Ir3RhSn2 (space group Pmn21) by PET-MAD-S 1.6 (machine-learned potential) → V/N 16 Å^3/atom
VZnHgGa (space group Pmmm) by DFT (r2SCAN) → V/N 16 Å^3/atom
In4Bi3SbS8 (space group R-3m) by DFT (PBEsol) → V/N 25 Å^3/atom
MoInO4 (space group P2_1/c) by DFT (PBEsol) → highest spin moment of any atom 0.564 μ_B
Sn3PbO8 (space group Pm) by hybrid DFT (HSE06) → calculated bandgap 1.8 eV
In4PAsBiSb (space group Pm) by PBEsol+D3 → ΔE_f -0.1 eV atom⁻¹
ReSTe (space group I-4m2), Co substitutional on Re (CoRe), 1 in every 8 substituted by r2SCAN+rVV10 (remark: doubtful: the moment doesn't fit the electron count, so bands are partly filled on this k-mesh) → total spin magnetic moment of the cell 1.333 μ_B, highest spin moment of any atom 1.384 μ_B
Ag3Cu2 (space group P4/mmm), (101) surface plane, 11.1 Å thick layer by r2SCAN+SOC (remark: doubtful: it includes the strain energy of another functional's geometry) → surface energy 1.3 J/m²